| Compound | Symmetry | Case | Method | Remark | Surface energy σ [J m-2] |
|---|---|---|---|---|---|
| MgSc2MnO6 | R-3 | (11-20) surface, 10.5 Å film | r²SCAN+rVV10 | doubtful: it includes the strain energy of another functional's geometry | 1.6 |
| TaNbC₂ | I4₁/amd | (001) surface plane, thickness t = 4.4 Å | vdW-DF | doubtful: it includes the strain energy of another functional's geometry | 1.6 |
| Na2BaSiSe4 | I-42m | (100) surface, 7.4 Å film | HSE12s | doubtful: it includes the strain energy of another functional's geometry | 0.3 |
| Hf₂ZrNbN₄ | I-4m2 | (100) surface plane, thickness t = 6.7 Å | r²SCAN | - | 1.6 |
| KHSe₃ | P-1 | (100) surface plane, thickness t = 12.6 Å | HISS | doubtful: it includes the strain energy of another functional's geometry | 0.1 |
| LiMgCl₂Br | P2₁/m | (010) surface plane, thickness t = 9.4 Å | r²SCAN+D3(BJ) | - | 0.4 |
| Sr₂PdO₄ | Pbam | (010) surface plane, thickness t = 4.9 Å | r²SCAN+D3(BJ)-ATM | - | 1.7 |
| Na₃TaS₄ | I-42m | (100) surface plane, thickness t = 6.2 Å | HISS | doubtful: it includes the strain energy of another functional's geometry | 0.2 |